OH-terminated amorphous HfO$_{2}$ (6.7 OH nm⁻²), HfCl4 adsorbed on a full inhibitor layer of aniline (bound by aniline + OH* → C6H6N* + H2O; 4.2 per nm²), less one molecule per cell,, surface cell area 1.19 nm² by transition-state theory on HSE06-D3(BJ)//r2SCAN+rVV10 (remark: not checked against measurements; it binds more strongly between the inhibitors; one patch of a glass that a learned potential made; rates may be too high at low temperature; with estimated vibrations) -> Arrhenius desorption activation energy of the intact molecule at 250 °C 0.96 eV, log10 of the molecular desorption rate constant in s⁻¹ at 150 °C 6.8, log10 of the molecular desorption rate constant in s⁻¹ at 250 °C 9.0, log10 of the molecular desorption rate constant in s⁻¹ at 350 °C 10.4
W(110) + (2×1)-O(3-fold hollow) at θ = 1/2, MoCl5 adsorbed, surface cell area 1.13 nm² by transition-state theory on rev-vdW-DF2//r2SCAN+rVV10 (remark: not checked against measurements) -> Arrhenius desorption activation energy of the intact molecule at 250 °C 1.76 eV, log10 of the molecular desorption rate constant in s⁻¹ at 150 °C -3.7, log10 of the molecular desorption rate constant in s⁻¹ at 250 °C 0.4, log10 of the molecular desorption rate constant in s⁻¹ at 350 °C 3.1, log10 of the molecular desorption rate constant in s⁻¹ at 450 °C 5.0